Simulation summary

Formula; Case; Theory; Remark; Result
SiO2(101) surface (α-cristobalite) bearing 4.9 OH/nm² as single silanols; "reaction O-Mg(C5H5)* + NH3 → O-Mg(NH2)* + CpH (co-reactant's ligand exchange; following O-H* + MgCp2 → O-Mg(C5H5)* + CpH; the grafted Mg is bonded to one O and one OH of the surface), cell cross-section 1.63 nm² parallel to the surface"; transition-state theory on RPBE//r²SCAN+rVV10; r2SCAN+rVV10 missed its lab check on barriers; "log10 of the rate of crossing the barrier in s⁻¹ (from the gas at 1 Torr, per free site, 200 °C) -3.7; log10 of the rate of crossing the barrier in s⁻¹ (from the gas at 1 Torr, per free site, 300 °C) -2.7; log10 of the rate of crossing the barrier in s⁻¹ (from the gas at 1 Torr, per free site, 400 °C) -1.9; log10 of the rate constant of crossing the barrier in s⁻¹ (from the adsorbed state, 100 °C) -1.5; log10 of the rate constant of crossing the barrier in s⁻¹ (from the adsorbed state, 200 °C) 1.5; log10 of the rate constant of crossing the barrier in s⁻¹ (from the adsorbed state, 300 °C) 3.5"
Si(110) with a single hydrogen atom chemisorbed on each first-layer silicon atom; etch step (*Si)(*SiH)2SiH + CF3(g) → (*Si)(*SiH)2Si• + CHF3(g) (CF3• taking H), computational cell spanning 1.25 nm² in the surface plane; transition-state theory on RPBE//r²SCAN+rVV10; "r2SCAN+rVV10 missed its lab check on barriers; semilocal DFT tends to lower or remove radicals' barriers"; "log10 of the rate of crossing the barrier in s⁻¹ (from the gas at 1 Torr, per free site, 25 °C) 0.5; log10 of the rate of crossing the barrier in s⁻¹ (from the gas at 1 Torr, per free site, 250 °C) 1.4; log10 of the rate of crossing the barrier in s⁻¹ (from the gas at 1 Torr, per free site, 600 °C) 2.0"
clean Ge(001)-2×1, with its top layer of Si; reaction Si2H6(g) → Si2H5* + H* (dissociative adsorption) at the two atoms of one dimer (bare Si and bare Si), 2.56 nm² cell; transition-state theory on r²SCAN+rVV10; this method missed its lab check on barriers; "log10 of the rate of crossing the barrier in s⁻¹ (from the gas at 1 Torr, per free site, 300 °C) 4.4; log10 of the rate of crossing the barrier in s⁻¹ (from the gas at 1 Torr, per free site, 400 °C) 3.9; log10 of the rate of crossing the barrier in s⁻¹ (from the gas at 1 Torr, per free site, 500 °C) 3.6; log10 of the rate constant of crossing the barrier in s⁻¹ (from the adsorbed state, 300 °C) 10.3; log10 of the rate constant of crossing the barrier in s⁻¹ (from the adsorbed state, 400 °C) 10.5; log10 of the rate constant of crossing the barrier in s⁻¹ (from the adsorbed state, 500 °C) 10.6"